Simulation summary

| compound | case | functional | remark | soft-mode frequency along a [cm-1] | soft-mode frequency along b [cm-1] | soft-mode frequency along c [cm-1] | soft-mode share of the ionic permittivity along a | soft-mode share of the ionic permittivity along b | soft-mode share of the ionic permittivity along c |
|---|---|---|---|---|---|---|---|---|---|
| a (111) superlattice of perovskite SrTiO3 and BaZrO3 | 3 and 1 cation planes in turn, stress-free, space group P1, pseudocubic axes a ≤ b ≤ c | DFT-PBEsol | the same calculation in r2SCAN+rVV10 missed its lab check; functionals disagree on how polar it is; the cell is polar, so this may be a frozen ferroelectric's response; its symmetry isn't settled; omits the quantum motion that keeps real SrTiO3 non-polar | 32 | 28 | 28 | 0.23 | 0.11 | 0.37 |
| anatase TiO2 supercell of 8 formula units with 2 Ti replaced by Al and 1 O vacancy | lowest arrangement found, (101) film at +2% biaxial strain, space group P-1, the ideal anatase cell's axes | DFT (LDA) | the same calculation in r2SCAN+rVV10 missed its lab check; for one orientation of the dopants; r2SCAN+rVV10 missed a lab check of how strain shifts anatase's soft mode | 287 | 82 | 82 | 0.11 | 0.20 | 0.12 |
| perovskite SrTiO3 with 2 Sr replaced by La and 2 Ti by Al in a supercell of 8 formula units | Cm structure, one quasi-random supercell, no external stress, pseudo-cubic axes a, b, c from shortest to longest | DFT-PBEsol | the same calculation in r2SCAN+rVV10 missed its lab check; functionals disagree on whether it's polar; the cell is polar, so this may be a frozen ferroelectric's response; omits the quantum motion that keeps real SrTiO3 non-polar | 64 | 92 | 92 | 0.85 | 0.36 | 0.36 |
| Ruddlesden-Popper Sr4Ti3O10 | (001) film at -1% biaxial strain, space group Cmce, the ideal Ruddlesden-Popper cell's axes a ≤ b | r2SCAN+rVV10 | this method missed its lab check; r2SCAN+rVV10 missed a lab check of how strain shifts anatase's soft mode | 115 | 115 | 188 | 0.11 | 0.11 | 0.31 |
| rutile TiO2 with 1 Ta for Ti and 1 N for O in 8 formula units | lowest arrangement found, stress-free, space group Cm, the ideal rutile cell's axes a ≤ b | r2SCAN+rVV10 | this method missed its lab check; the cell is polar, so this may be a frozen ferroelectric's response; undoped rutile TiO2 comes out much too soft | 80 | 80 | 94 | 0.18 | 0.18 | 0.37 |
| TiO2 (anatase, 16 f.u.) with Ga on 1 of the Ti sites and 1 Li in interstitial positions | lowest-energy configuration found, zero stress, space group C2, axes of the ideal anatase cell with a ≤ b | r2SCAN+rVV10 | this method missed its lab check | 242 | 242 | 330 | 0.22 | 0.22 | 0.26 |
| rutile TiO2 with 1 Ca for Ti and 2 F for O in 16 formula units | lowest arrangement found, stress-free, space group P1, the ideal rutile cell's axes a ≤ b | DFT (LDA) | the same calculation in r2SCAN+rVV10 missed its lab check; the rutile cell can't hold a distortion that may lower it; the cell is polar, so this may be a frozen ferroelectric's response; undoped rutile TiO2 comes out much too soft | 68 | 79 | 61 | 0.21 | 0.29 | 0.38 |
| perovskite SrHfO3 with 2 substitutional Al_Hf and 1 V_O in 8 formula units | lowest arrangement found, stress-free, space group Amm2, pseudocubic axes a ≤ b ≤ c | DFT-PBEsol | the same calculation in r2SCAN+rVV10 missed its lab check | 73 | 73 | 125 | 0.13 | 0.13 | 0.23 |
| TiO2:Hf (rutile, 1 Hf_Ti in 8 f.u.) | (001) epilayer with -2% strain along both in-plane directions, space group C2/m, axes as in undistorted rutile, ordered a ≤ b | r2SCAN+rVV10 | this method missed its lab check; r2SCAN+rVV10 missed a lab check of how strain shifts anatase's soft mode; undoped rutile TiO2 comes out much too soft | 50 | 50 | 50 | 0.39 | 0.39 | 0.12 |
| SrSnO3 (perovskite) | (111)-oriented film under +2% biaxial strain, space group P21/c, pseudocubic setting with a ≤ b ≤ c | DFT (LDA) | the same calculation in r2SCAN+rVV10 missed its lab check; r2SCAN+rVV10 missed a lab check of how strain shifts anatase's soft mode | 151 | 151 | 136 | 0.11 | 0.11 | 0.26 |
| (Y, Nb) co-doped CaTiO3 perovskite (1 Y and 1 Nb on Ti sites per 8 f.u.) | lowest-energy config. found, stress = 0, SG P1, pseudocubic a ≤ b ≤ c | DFT-PBEsol | the same calculation in r2SCAN+rVV10 missed its lab check; the cell is polar, so this may be a frozen ferroelectric's response | 58 | 68 | 81 | 0.23 | 0.12 | 0.10 |
| perovskite CaHfO3 | (111) film at 0% biaxial strain, space group P21/c, pseudocubic axes a ≤ b ≤ c | r2SCAN+rVV10 | this method missed its lab check; r2SCAN+rVV10 missed a lab check of how strain shifts anatase's soft mode | 87 | 187 | 187 | 0.29 | 0.26 | 0.26 |